Calculated properties

Q: What does r²SCAN+rVV10 give for MgZn$_{3}$S$_{4}$ (space group P-43m) (temperature: 300)?
A: The lattice thermal conductivity along the c axis at room temperature (BTE, r2SCAN) is 20.84 W/m·K.

Task: estimate the hybrid DFT (HSE06) result for CuAu-ordered InAlAs2 (space group P-4m2).
Answer: formation enthalpy -0.47 eV/atom